Crystal, System, Method, Remark, Reaction barrier from the adsorbed state [eV]
amorphous SiO2 with 4.1 OH per nm², "reaction O-H* + SiHCl3 → O-SiHCl2* + HCl, 1.45 nm² cell", HSE06-D3(BJ)//r2SCAN+rVV10, r2SCAN+rVV10 missed its lab check on barriers; one patch of a glass that a learned potential made; the adsorbed and transition states count from slightly different forms of the surface; the reference surface relaxed to a lower form; the slab has a lower form, 0.93